{"compound": "amorphous Si44Y35Al21 oxynitride with 20% N", "method": "DFT (r2SCAN)", "remark": "a learned potential made the glass", "ε(0)": 11.7}
{"compound": "amorphous silicon-nitrogen (72 at.% Si and 28 at.% N, ρ = 2.273 g/cm³)", "method": "DFT (r2SCAN)", "remark": "a learned potential made the glass", "ε(0)": 12.9}
{"compound": "amorphous Se0.64Sb0.2Ge0.16", "method": "DFT (r2SCAN)", "remark": "a learned potential made the glass", "ε(0)": 13.5}
{"compound": "amorphous S0.57Si0.23Ag0.2", "method": "DFT (r2SCAN)", "remark": "a learned potential made the glass", "ε(0)": 9.27}
{"compound": "amorphous S0.4Te0.32Ge0.18Ga0.1", "method": "DFT (r2SCAN)", "remark": "a learned potential made the glass", "ε(0)": 14.7}
{"compound": "amorphous Al0.7Si0.22Ti0.08Ox", "method": "DFT (r2SCAN)", "remark": "a learned potential made the glass", "ε(0)": 8.46}
{"compound": "amorphous Al0.19Te0.81Ox", "method": "DFT (r2SCAN)", "remark": "a learned potential made the glass", "ε(0)": 18.4}
{"compound": "amorphous silicon lanthanum oxynitride (Si0.78La0.22O1.47N0.28)", "method": "DFT (r2SCAN)", "remark": "a learned potential made the glass", "ε(0)": 8.48}
{"compound": "amorphous Se0.5Ge0.31Te0.19", "method": "DFT (r2SCAN)", "remark": "a learned potential made the glass", "ε(0)": 11.4}
{"compound": "amorphous silicon boron oxynitride (Si0.79B0.21O0.948N0.632)", "method": "DFT (r2SCAN)", "remark": "a learned potential made the glass", "ε(0)": 5.64}
{"compound": "amorphous B50Si50 oxynitride with 8% N", "method": "DFT (r2SCAN)", "remark": "a learned potential made the glass", "ε(0)": 3.88}
{"compound": "amorphous Si70Al30 oxynitride with 45% N", "method": "DFT (r2SCAN)", "remark": "a learned potential made the glass", "ε(0)": 7.21}
{"compound": "amorphous silicon aluminum oxynitride (Si0.71Al0.29O0.412N0.962)", "method": "DFT (r2SCAN)", "remark": "a learned potential made the glass", "ε(0)": 8.01}
{"compound": "amorphous Zn70Si30 oxide", "method": "DFT (r2SCAN)", "remark": "a learned potential made the glass", "ε(0)": 9.97}
{"compound": "amorphous zinc tin indium oxide (Sn/(Zn+Sn+In) = 0.31, In/(Zn+Sn+In) = 0.09)", "method": "DFT (r2SCAN)", "remark": "a learned potential made the glass", "ε(0)": 14.4}
{"compound": "amorphous Si0.5La0.29Ti0.16Y0.05Ox", "method": "DFT (r2SCAN)", "remark": "a learned potential made the glass", "ε(0)": 12.2}
{"compound": "amorphous Pb50Bi5Te45 oxide", "method": "DFT (r2SCAN)", "remark": "a learned potential made the glass", "ε(0)": 20.4}
{"compound": "amorphous Ti83Zr17 oxide", "method": "DFT (r2SCAN)", "remark": "a learned potential made the glass", "ε(0)": 32.0}
{"compound": "amorphous Si63Mg37 oxynitride with 31% N", "method": "DFT (r2SCAN)", "remark": "a learned potential made the glass", "ε(0)": 7.31}
{"compound": "amorphous La59Hf31Zr5Te5 oxide", "method": "DFT (r2SCAN)", "remark": "a learned potential made the glass", "ε(0)": 23.3}
{"compound": "amorphous silicon yttrium aluminum oxynitride (Si0.45Y0.31Al0.24O1.05N0.45)", "method": "DFT (r2SCAN)", "remark": "a learned potential made the glass", "ε(0)": 11.0}
{"compound": "amorphous La0.92Zr0.08Ox", "method": "DFT (r2SCAN)", "remark": "a learned potential made the glass", "ε(0)": 26.7}
{"compound": "amorphous silicon yttrium aluminum oxynitride (Si0.59Y0.3Al0.11O1.013N0.522)", "method": "DFT (r2SCAN)", "remark": "a learned potential made the glass", "ε(0)": 10.7}
{"compound": "amorphous Te0.67Ge0.33", "method": "DFT (r2SCAN)", "remark": "a learned potential made the glass", "ε(0)": 27.5}
{"compound": "amorphous Zr0.5Ti0.3Pb0.2Ox", "method": "DFT (r2SCAN)", "remark": "a learned potential made the glass", "ε(0)": 23.9}
{"compound": "amorphous Si25Te50Se25", "method": "DFT (r2SCAN)", "remark": "a learned potential made the glass", "ε(0)": 13.8}
{"compound": "amorphous As0.41S0.36Se0.23", "method": "DFT (r2SCAN)", "remark": "a learned potential made the glass", "ε(0)": 9.83}
{"compound": "amorphous Si0.66Ta0.24Hf0.05Zr0.05Ox", "method": "DFT (r2SCAN)", "remark": "a learned potential made the glass", "ε(0)": 6.52}
{"compound": "amorphous germanium-tellurium-sulfur (50 at.% Ge, 20 at.% Te and 30 at.% S)", "method": "DFT (r2SCAN)", "remark": "a learned potential made the glass", "ε(0)": 24.6}
{"compound": "amorphous Si66Al34 oxynitride with 59% N", "method": "DFT (r2SCAN)", "remark": "a learned potential made the glass", "ε(0)": 8.44}
{"compound": "amorphous Zr-Hf-O (cation ratio Zr:Hf = 61:39)", "method": "DFT (r2SCAN)", "remark": "a learned potential made the glass", "ε(0)": 21.1}
{"compound": "amorphous Nb0.47Ti0.47Si0.06Ox", "method": "DFT (r2SCAN)", "remark": "a learned potential made the glass", "ε(0)": 25.1}